Task: estimate the HSE06 result for SrNaSb in P6̄2m.
Answer: calculated direct gap Eg^dir 1.56 eV

Experiment gives Pb3Ba (Mg3In type, R-3m) a density of 9.62 g/cm³ (single crystal, X-ray density, single-crystal X-ray diffraction).
Task: estimate the r²SCAN+rVV10 result for Pb₃Ba in Pm3̄m (no spin).
Answer: density 9.70 g/cm^3, cohesive energy (E_coh) 3.36 eV per atom and DOS at EF 0.20 per eV per atom